First-principles data

SevenNet-l3i5 (machine-learned potential) predicts that Ni5 Pt4 (No. 12) has a volume per atom of 13.2 Å³/atom.
PBEsol+DMFT gives Ni6 Pd1 (No. 166) a maximum long-time d-shell magnetic moment in the paramagnetic phase of 0.422 μB, a largest instantaneous d-electron local moment of 1.046 μB and a mass enhancement m*/m of 2.429.
HSE12s+SOC gives the (112̄0) face of B4 Hf1 Ta1 (No. 191) (4.7 Å thick layer) (remark: doubtful: it includes the strain energy of another functional's geometry) a γ_surf of 3.37 J/m².
DFT-r2SCAN predicts that Be substituting for Cu in Cu2Al3 (P-3m1) (1 in 12) has a substitution energy of 1.15 eV.
DD-PBE0 predicts that substitutional Si on the C site (Si_C) in SrCO₃ (strontium carbonate) (No. 44) (1 of 8 replaced) has a theoretical maximum bandgap in the neighbourhood of the Fermi energy of 7.455 eV and a theoretical electronic gap between occupied and empty levels of 7.455 eV.
MACE-MPA-0 (machine-learned potential) gives the (010) face of ordered Hf₀.₅Ti₀.₅NbO₄ (No. 44) (10.1 Å thick layer) (remark: doubtful: a label or description may not fit the structure that was computed) a γ_surf of 0.63 J/m².
DFT-r2SCAN predicts that substitutional Bi on the Si site (Bi_Si) in gamma-pentaniobium trisilicide (8.33% Bi substitution) (remark: doubtful: the average over energy may be far from the value at the Fermi level itself, and can even change the other way) has a DOS within ~0.4 eV of EF of 0.555 states/eV per atom.
DFT-PBEsol predicts that ordered Ga₀.₄Al₀.₆P₀.₄Sb₀.₆ (No. 8) has a volume per atom of 25.3 Å³/atom.
DFT-HSE06 predicts that the (101) face of Co2 Pd1 Ti2 (No. 127) (5.3 Å thick layer) has a DOS within ~0.2 eV of EF of 0.463 states/eV per atom.
DFT-r2SCAN gives substitutional Li on the Mg site (Li_Mg) in ordered Mg₀.₅Zn₁.₅SiO₄ (No. 44) (1 of 4 replaced) a net magnetic moment of the simulation cell (spin only) of 1 μB and a largest on-site spin moment of 0.074 μB.
DFT-PBEsol gives Mg2 Pd1 (No. 141) a DOS within ~0.4 eV of EF of 0.392 states/eV per atom.
DFT-HSE06 predicts that a neutral Pb antisite on the Cd site (Pb_Cd) (site 4 of 5) in Cd5 Pb1 S3 Te3 (No. 8) (36-site supercell, all Δμ = 0 relative to the elemental phases) (remark: doubtful: it includes the strain energy of another functional's geometry) has a formation energy of 0.79 eV.